First-principles data

Formula  Space group  Case  Functional  Remark  Result
SnHf₃O₈  P2  temperature: 300, grain: 1  r2SCAN  -  phonon thermal conductivity κph in the direction where it is highest, from the Boltzmann equation with r2SCAN at 300 K 13.13 W/(m·K); direction-averaged phonon thermal conductivity of the isotopically pure crystal at 300 K from the Boltzmann transport equation with r2SCAN 11.49 W/(m·K); proportion of heat-carrying phonon scattering due to four-phonon interactions in an r2SCAN BTE calculation at 300 K 2.8 %; Λ50 at 300 K (phonon BTE, r2SCAN) 58.8 nm; κph,a (300 K, r2SCAN BTE) 13.01 W/(m·K); κL along b at 300 K (r2SCAN, phonon BTE) 8.49 W/(m·K)
WMg₃N₄  Pmn2₁  -  r2SCAN  -  phonon thermal conductivity κph in the direction where it is highest, from the Boltzmann equation with r2SCAN at 300 K 40.54 W/(m·K)
Y2O2(O2)  C2/m  -  r2SCAN  -  phonon thermal conductivity κph in the direction where it is highest, from the Boltzmann equation with r2SCAN at 300 K 18.67 W/(m·K)
TaRuSb  F-43m  -  r2SCAN  -  phonon thermal conductivity κph in the direction where it is highest, from the Boltzmann equation with r2SCAN at 300 K 22.42 W/(m·K)
SnBeSb₂  I-42d  -  r2SCAN+rVV10  -  phonon thermal conductivity κph in the direction where it is highest, from the Boltzmann equation with r2SCAN at 300 K 20.99 W/(m·K)
AlGaAsP  Cc  temperature: 300  r2SCAN  -  phonon thermal conductivity κph in the direction where it is highest, from the Boltzmann equation with r2SCAN at 300 K 34.41 W/(m·K); direction-averaged phonon thermal conductivity of the isotopically pure crystal at 300 K from the Boltzmann transport equation with r2SCAN 33.65 W/(m·K); proportion of the scattering of heat-conducting phonons due to four-phonon processes at 300 K with the r²SCAN meta-GGA 6.09 %; Λ50 at 300 K (phonon BTE, r2SCAN) 312.9 nm; κph,a (300 K, r2SCAN BTE) 33.37 W/(m·K); κL along b at 300 K (r2SCAN, phonon BTE) 31.40 W/(m·K)
3R-RhCuO₂  -  -  r2SCAN  -  phonon thermal conductivity κph in the direction where it is highest, from the Boltzmann equation with r2SCAN at 300 K 77.95 W/(m·K)
β-NaFeO2-type cadmium germanium nitride  -  -  r2SCAN  -  phonon thermal conductivity κph in the direction where it is highest, from the Boltzmann equation with r2SCAN at 300 K 27.46 W/(m·K)
MgHg2CdTe4  I-42m  -  r2SCAN  -  phonon thermal conductivity κph in the direction where it is highest, from the Boltzmann equation with r2SCAN at 300 K 0.90 W/(m·K)
Cd₇MgO₈  P3m1  -  r2SCAN  -  phonon thermal conductivity κph in the direction where it is highest, from the Boltzmann equation with r2SCAN at 300 K 7.66 W/(m·K)
Mg2HgZn2Se5  Cmc21  temperature: 300  r2SCAN+rVV10  -  phonon thermal conductivity κph in the direction where it is highest, from the Boltzmann equation with r2SCAN at 300 K 2.68 W/(m·K); direction-averaged phonon thermal conductivity of the isotopically pure crystal at 300 K from the Boltzmann transport equation with r2SCAN 1.95 W/(m·K); proportion of heat-carrying phonon scattering due to four-phonon interactions in an r2SCAN BTE calculation at 300 K 19.2 %; Λ50 at 300 K (phonon BTE, r2SCAN) 20.7 nm; κph,a (300 K, r2SCAN BTE) 1.36 W/(m·K); κL along b at 300 K (r2SCAN, phonon BTE) 1.68 W/(m·K)
Ga₂Cu₂Te₃Se  C2  -  r2SCAN+rVV10  -  phonon thermal conductivity κph in the direction where it is highest, from the Boltzmann equation with r2SCAN at 300 K 10.37 W/(m·K)
Al₂Si₄O₁₂  P-1  -  r2SCAN+rVV10  -  phonon thermal conductivity κph in the direction where it is highest, from the Boltzmann equation with r2SCAN at 300 K 30.81 W/(m·K)
CuInSiTe4  I-4  -  r2SCAN  -  phonon thermal conductivity κph in the direction where it is highest, from the Boltzmann equation with r2SCAN at 300 K 5.30 W/(m·K)
BeGeAsP  Cc  -  r2SCAN  -  phonon thermal conductivity κph in the direction where it is highest, from the Boltzmann equation with r2SCAN at 300 K 50.26 W/(m·K)
ThBaN₂  P6₃/mmc  -  r2SCAN  -  phonon thermal conductivity κph in the direction where it is highest, from the Boltzmann equation with r2SCAN at 300 K 4.73 W/(m·K)
Al₂Mg₃Se₆  R3  -  r2SCAN+rVV10  -  phonon thermal conductivity κph in the direction where it is highest, from the Boltzmann equation with r2SCAN at 300 K 4.66 W/(m·K)
spinel magnesium orthogermanate  -  -  r2SCAN  -  phonon thermal conductivity κph in the direction where it is highest, from the Boltzmann equation with r2SCAN at 300 K 34.29 W/(m·K); proportion of κ_lat remaining with grain-boundary scattering in 50 nm grains at 300 K (r²SCAN meta-GGA) 38.3 %
Tl2TiO3  Pnma  -  r2SCAN  -  phonon thermal conductivity κph in the direction where it is highest, from the Boltzmann equation with r2SCAN at 300 K 1.49 W/(m·K)
GaZn₂AgSe₄  I-42m  -  r2SCAN  -  phonon thermal conductivity κph in the direction where it is highest, from the Boltzmann equation with r2SCAN at 300 K 3.20 W/(m·K); increase in κL from natural abundance to isotopically pure at 300 K in r2SCAN 1.15 %
Bi₂Mg₂Ca  P-3m1  -  r2SCAN  -  phonon thermal conductivity κph in the direction where it is highest, from the Boltzmann equation with r2SCAN at 300 K 4.92 W/(m·K)
InAlSb2  P-4m2  -  r2SCAN  -  phonon thermal conductivity κph in the direction where it is highest, from the Boltzmann equation with r2SCAN at 300 K 18.45 W/(m·K)
delafossite AgTmO₂  -  -  r2SCAN  -  phonon thermal conductivity κph in the direction where it is highest, from the Boltzmann equation with r2SCAN at 300 K 14.93 W/(m·K); increase in κL from natural abundance to isotopically pure at 300 K in r2SCAN 0.38 %
BeP2  I41/amd  temperature: 300  r2SCAN+rVV10  without scattering by electrons  phonon thermal conductivity κph in the direction where it is highest, from the Boltzmann equation with r2SCAN at 300 K 162.86 W/(m·K); direction-averaged phonon thermal conductivity of the isotopically pure crystal at 300 K from the Boltzmann transport equation with r2SCAN 138.89 W/(m·K); κph,a (300 K, r2SCAN BTE) 162.86 W/(m·K); κL along b at 300 K (r2SCAN, phonon BTE) 162.86 W/(m·K); lattice thermal conductivity κL in the c direction at 300 K from the phonon BTE with the r2SCAN functional 90.95 W/(m·K)